Simulation summary

compound  case  theory  remark  result
interstitial H in amorphous In-Ga oxide (In:Ga = 1:1)  180-atom sample no. 4, Fermi level at the conduction band minimum, against ½H2  HSE  a learned potential made the glass; not checked against measurements  E<sub>f</sub> at the most stable site (q = +1) -1.17 eV; ΔE<sub>f</sub>(q = -1) at the lowest-energy site, with q = -1 limited to the hydride 0.57 eV
hydrogen interstitial (H_i) in amorphous In-Ga oxide with In:Ga = 2:1  N = 180 atoms, sample 3, E<sub>F</sub> − E<sub>CBM</sub> = 0, with respect to ½H<sub>2</sub>  HSE  a learned potential made the glass; not checked against measurements; includes a lasting rearrangement of the glass  formation energy of the charge -1 defect at its most stable site as an OH group with two electrons trapped alongside 0.25 eV
oxygen vacancy in amorphous InGaZnO<sub>4</sub> (cooling rate 3 K/ps)  N = 168 atoms, sample 3, E<sub>F</sub> − E<sub>CBM</sub> = 0, with respect to ½O<sub>2</sub>  HISS  a learned potential made the glass; not checked against measurements  E<sub>f</sub> at the most stable site (q = +2) 2.96 eV; E<sub>f</sub> at the most stable site (q = 0) 2.73 eV
V_O defect in amorphous Ga-Zn oxide, Ga/Zn = 5/1  N = 174 atoms, sample 2, E<sub>F</sub> − E<sub>CBM</sub> = 0, with respect to ½O<sub>2</sub>  r²SCAN  a learned potential made the glass; not checked against measurements  E<sub>f</sub> at the most stable site (q = +2) 3.26 eV; E<sub>f</sub> at the most stable site (q = 0) 3.12 eV
hydrogen interstitial (H_i) in a-In-Ga-Zn-O with In:Ga:Zn = 1:4:1  N = 174 atoms, sample 1, E<sub>F</sub> − E<sub>CBM</sub> = 0, with respect to ½H<sub>2</sub>  HSE  a learned potential made the glass; not checked against measurements  E<sub>f</sub> at the most stable site (q = +1) -0.64 eV; ΔE<sub>f</sub>(q = -1) at the lowest-energy site, with q = -1 limited to the hydride -0.04 eV
hydrogen interstitial (H_i) in amorphous In-Ga oxide with In:Ga = 3:1  N = 180 atoms, sample 1, E<sub>F</sub> − E<sub>CBM</sub> = 0, with respect to ½H<sub>2</sub>  HISS  a learned potential made the glass; not checked against measurements; includes a lasting rearrangement of the glass  formation energy of the charge -1 defect at its most stable site as an OH group with two electrons trapped alongside -0.68 eV
vacant O site in amorphous In–Ga–Zn oxide (In:Ga:Zn = 3:1:1)  N = 168 atoms, sample 2, E<sub>F</sub> − E<sub>CBM</sub> = 0, with respect to ½O<sub>2</sub>  r²SCAN  a learned potential made the glass; not checked against measurements  E<sub>f</sub> at the most stable site (q = +2) 0.85 eV; E<sub>f</sub> at the most stable site (q = 0) 2.80 eV
hydrogen interstitial (H_i) in amorphous In-Ga oxide with In:Ga = 1:5  N = 180 atoms, sample 4, E<sub>F</sub> − E<sub>CBM</sub> = 0, with respect to ½H<sub>2</sub>  HSE06 (relaxed in HSE06)  a learned potential made the glass; not checked against measurements; includes a lasting rearrangement of the glass  formation energy of the charge -1 defect at its most stable site as an OH group with two electrons trapped alongside -0.22 eV
V_O defect in amorphous In-Zn oxide, In/Zn = 5/1  N = 174 atoms, sample 1, E<sub>F</sub> − E<sub>CBM</sub> = 0, with respect to ½O<sub>2</sub>  r²SCAN  a learned potential made the glass; not checked against measurements; the neutral vacancy may ionise in a larger cell  E<sub>f</sub> at the most stable site (q = 0) 2.31 eV
hydrogen interstitial (H_i) in a-In-Ga-Zn-O with In:Ga:Zn = 2:1:3  N = 162 atoms, sample 7, E<sub>F</sub> − E<sub>CBM</sub> = 0, with respect to ½H<sub>2</sub>  HISS  a learned potential made the glass; not checked against measurements; includes a lasting rearrangement of the glass  formation energy of the charge -1 defect at its most stable site as an OH group with two electrons trapped alongside -0.89 eV
hydrogen interstitial (H_i) in amorphous Ga-Zn oxide with Ga:Zn = 2:1  N = 168 atoms, sample 6, E<sub>F</sub> − E<sub>CBM</sub> = 0, with respect to ½H<sub>2</sub>  DD-PBE0  a learned potential made the glass; not checked against measurements  E<sub>f</sub> at the most stable site (q = +1) 0.31 eV; ΔE<sub>f</sub>(q = -1) at the lowest-energy site, with q = -1 limited to the hydride -0.14 eV
vacant O site in amorphous In–Ga–Zn oxide (In:Ga:Zn = 5:1:3)  N = 168 atoms, sample 4, E<sub>F</sub> − E<sub>CBM</sub> = 0, with respect to ½O<sub>2</sub>  HISS  a learned potential made the glass; not checked against measurements  E<sub>f</sub> at the most stable site (q = 0) 3.02 eV
hydrogen interstitial (H_i) in a-In-Ga-Zn-O with In:Ga:Zn = 2:1:2  N = 161 atoms, sample 5, E<sub>F</sub> − E<sub>CBM</sub> = 0, with respect to ½H<sub>2</sub>  HSE06 (relaxed in HSE06)  a learned potential made the glass; not checked against measurements; includes a lasting rearrangement of the glass  formation energy of the charge -1 defect at its most stable site as an OH group with two electrons trapped alongside 0.23 eV
hydrogen interstitial (H_i) in amorphous Ga-Zn oxide with Ga:Zn = 1:1  N = 162 atoms, sample 6, E<sub>F</sub> − E<sub>CBM</sub> = 0, with respect to ½H<sub>2</sub>  r²SCAN  a learned potential made the glass; not checked against measurements  E<sub>f</sub> at the most stable site (q = +1) -0.64 eV; ΔE<sub>f</sub>(q = -1) at the lowest-energy site, with q = -1 limited to the hydride 0.61 eV
hydrogen interstitial (H_i) in a-In-Ga-Zn-O with In:Ga:Zn = 4:1:1  N = 174 atoms, sample 4, E<sub>F</sub> − E<sub>CBM</sub> = 0, with respect to ½H<sub>2</sub>  DD-PBE0  a learned potential made the glass; not checked against measurements; includes a lasting rearrangement of the glass  formation energy of the charge -1 defect at its most stable site as an OH group with two electrons trapped alongside -0.09 eV
hydrogen interstitial (H_i) in a-In-Ga-Zn-O with In:Ga:Zn = 2:3:1  N = 174 atoms, sample 4, E<sub>F</sub> − E<sub>CBM</sub> = 0, with respect to ½H<sub>2</sub>  HSE  a learned potential made the glass; not checked against measurements; includes a lasting rearrangement of the glass  formation energy of the charge -1 defect at its most stable site as an OH group with two electrons trapped alongside 0.05 eV